DFT results

[PET-OMat-S (machine-learned potential)] Mg4ZrSnSi2N8 (P1, No. 1), neutral vacant N site (site 8 of 8), 32-atom simulation cell, with respect to the elemental phases: formation energy = 4.0 eV
[GGA-PBE] CsRbZn2Br6 (P-6m2, No. 187) (remark: doubtful): hole mass (harmonic mean over directions) = 1.230 m_e